Crystal, Symmetry, Case, Method, Remark, Substitutional energy [eV]
NaCa₂AgBr₆, "R3, #146", "magnesium incorporated on the calcium sublattice (site 1 of 2), 1 out of 6", vdW-DF-C09, doubtful: it includes the strain energy of another functional's geometry, 1.89
rock-salt GaN, Fm-3m, "Cl substituting for N, 1 in 27", GGA-PBEsol, -, 2.32
InTe, "I4/mcm, #140", "erbium incorporated on the indium sublattice (4-fold site), 1 out of 16", PET-OMat-S (machine-learned potential), -, -1.91
Fe2NiTe2, -, "Ga substituting for Fe in a sheet, 1 in 8", r²SCAN, doubtful, 0.31
α-PbO₂, "Pbcn, #60", "scandium incorporated on the lead sublattice, 1 out of 8", r2SCAN+rVV10, -, -5.30
fergusonite YNbO₄, -, "arsenic incorporated on the niobium sublattice, 1 out of 4", GGA-PBEsol, -, 4.87
RhNiCu₂Al₄, "C2, #5", "platinum incorporated on the nickel sublattice, 1 out of 4", LDA, doubtful: it includes the strain energy of another functional's geometry, -0.55
Y2Sc3InN6, P2/m, "O substituting for N (next to 4 Sc and 2 Y), 1 in 12", HSE, doubtful: it includes the strain energy of another functional's geometry, -2.59
tetragonal LaVO₄, "I4₁/amd, #141", "zinc incorporated on the vanadium sublattice, 1 out of 6", r2SCAN+rVV10, -, 11.26
AlB2-type VB2, P6/mmm, "La substituting for V, 1 in 8", LDA, doubtful: it includes the strain energy of another functional's geometry, 6.90
CaHf₃N₄, "P6₃/mmc, #194", "sodium incorporated on the calcium sublattice, 1 out of 6", r2SCAN+SOC, doubtful: it includes the strain energy of another functional's geometry, 1.07
Ta₂Co, "I4/mcm, #140", "aluminum incorporated on the cobalt sublattice, 1 out of 8", r²SCAN, -, 0.42
chalcopyrite CdSnAs₂, "I4̄2d, #122", "bismuth incorporated on the cadmium sublattice, 1 out of 8", PET-OMAD-S+D3(BJ) (machine-learned potential), -, 1.21
Na₂TlPO₄, "I4̄2m, #121", "sulfur incorporated on the oxygen sublattice, 1 out of 16", r²SCAN, doubtful, 2.63
CaLaAuSn, F-43m, "Pb substituting for Sn, 1 in 8", PBEsol+D3, doubtful: it includes the strain energy of another functional's geometry, 0.20
pyrite-type RuO₂, -, "platinum incorporated on the ruthenium sublattice, 1 out of 8", SG4, -, 1.48
baddeleyite-type TiO₂, "P2₁/c, #14", "sodium incorporated on the titanium sublattice, 1 out of 8", GGA-PBEsol, doubtful: the cell isn't fully relaxed, 10.20
BaZnGa, "P6₃/mmc, #194", "strontium incorporated on the barium sublattice, 1 out of 8", r²SCAN, -, -0.04
Y₃RhSi₃, "P1̄, #2", "bismuth incorporated on the silicon sublattice (next to 1 Rh, 1 Si and 7 Y), 1 out of 12", HSE, -, 0.55
hexagonal WC, -, "manganese incorporated on the tungsten sublattice, 1 out of 18", GGA-PBEsol, -, 1.06
LaRhAl₅, "P4/mmm, #123", "gallium incorporated on the aluminum sublattice (3-fold site), 1 out of 20", r2SCAN+SOC, -, 0.05
PtAuAl₄, "P4/mmm, #123", "lead incorporated on the aluminum sublattice, 1 out of 16", SCAN+rVV10, doubtful: it includes the strain energy of another functional's geometry, 2.08
MgMoN₂, "P6₃/mmc, #194", "tungsten incorporated on the molybdenum sublattice, 1 out of 8", r2SCAN+rVV10, -, -0.07
Ba₂Au₃Si, "Pmm2, #25", "gallium incorporated on the gold sublattice (next to 2 Si), 1 out of 12", r²SCAN, -, 0.25
Sb₄AsTe₇, "P3̄m1, #164", "phosphorus incorporated on the arsenic sublattice, 1 out of 4", rVV10, -, 0.55
LuMn₄Al₈, "C2/m, #12", "nickel incorporated on the aluminum sublattice (14-fold site), 1 out of 16", GGA-PBEsol, -, 0.65
NaLaHf₂O₆, "Imm2, #44", "zirconium incorporated on the hafnium sublattice, 1 out of 8", r2SCAN+D3(BJ)-ATM, doubtful: it includes the strain energy of another functional's geometry, 0.29
Pt₃In₂, "P6₃/mmc, #194", "silver incorporated on the platinum sublattice, 1 out of 24", OFR2, doubtful: it includes the strain energy of another functional's geometry, 0.78
Y₂Cu₄SnGe₃, "C222, #21", "platinum incorporated on the copper sublattice (site 3 of 3), 1 out of 12", GGA-PBEsol, -, -1.03
In₃Ga₃P₂Sb₄, "Cm, #8", "silicon incorporated on the indium sublattice (site 3 of 3), 1 out of 9", r2SCAN+SOC, doubtful: it includes the strain energy of another functional's geometry, 0.68
CsKMgPb, "Ama2, #40", "sodium incorporated on the potassium sublattice, 1 out of 8", GGA-PBEsol, -, 0.25
AgCu₂O₄, "C2/c, #15", "nitrogen incorporated on the oxygen sublattice, 1 out of 16", HSE, -, 3.26